crystal & space group & system & method & remark & result \\
\hline
Th2NAsO & P3m1, #156 & +1.5% biaxial strain in the (0001) plane, other dimensions held & DFT (PBEsol) & doubtful & ⟨ε∞⟩ 9.885; isotropically averaged refractive index n(λ → ∞) 3.144 \\
Sr2CrNbO6 & C2/m, #12 & - & DFT (r2SCAN) & not the ground state & mean atomic volume 12 Å³ per atom \\